Computed values

r2SCAN+rVV10 run on Cs2AmCl6 (I4/mmm) finished: Bader partial charge averaged over Cs sites = 0.88 e, Bader partial charge averaged over Am sites = 2.12 e, Bader partial charge averaged over Cl sites = -0.65 e
DFT-r2SCAN run on hexagonal ErCd2 (P6/mmm) finished: N(EF) = 0.62 per eV per atom
r2SCAN+rVV10 run on trigonal Pb2TeI2 (P-3m1) finished: average volume per atom = 39.2 Å³ per atom
r2SCAN+rVV10 shifted to the HSE06 gap run on orthorhombic C5H2N4 (Pca21) finished: static refractive index n(0) = 1.85, high-frequency relative permittivity = 3.43, 589 nm refractive index = 1.94, birefringence Δn at long wavelengths = 0.347, refractive-index anisotropy at 589 nm = 0.364, Abbe value = 11